Computed values

pristine (111) facet of Pd, ordered monolayer of the amine C6H7N (R-NH2 → RNH2*, R = phenyl), areal density 4.36 nm⁻², 2-molecule supercell by r2SCAN+rVV10 on rev-vdW-DF2 geometries (remark: this kind of calculation missed its lab check; r2SCAN+rVV10's magnetism here may be an artefact; such changes were mostly too negative; not every molecule is bonded to the surface) → work function change upon coating -1.74 eV
bare anatase TiO2(101), ordered monolayer of the carboxylic acid C13H23F3O2 (R-COOH → RCOO* + H*, R = 12,12,12-trifluorododecyl, H* on a surface anion), 3.45 molecules per nm², 2 per cell by rev-vdW-DF2 (remark: this kind of calculation missed its lab check; such changes were mostly too negative) → work function shift ΔΦ on coating (vacuum-level step, excluding band bending) -0.36 eV
pristine (111) facet of Al, ordered monolayer of the carboxylic acid C13H10O2 (R-COOH → RCOO* + ½ H2, R = biphenyl-4-yl), areal density 4.84 nm⁻², 2-molecule supercell by optB88-vdW on rev-vdW-DF2 geometries (remark: this kind of calculation missed its lab check; such changes were mostly too negative; noisy by about 0.05 eV; a thicker slab binds a little more weakly) → work function change upon coating -1.52 eV
pristine (111) facet of Pt, ordered monolayer of the alkyne C8H6 (R-C≡CH → RCC* + ½ H2, R = phenyl), areal density 5 nm⁻², 2-molecule supercell by r2SCAN+rVV10 on rev-vdW-DF2 geometries (remark: this kind of calculation missed its lab check; such changes were mostly too negative; includes a rearrangement of the surface) → work function change upon coating -2.56 eV